Calculated properties

Task: estimate the r2SCAN result for In3AlN3P [P3m1].
Answer: density of states within about 0.2 eV of the Fermi energy 0.076 states/eV per atom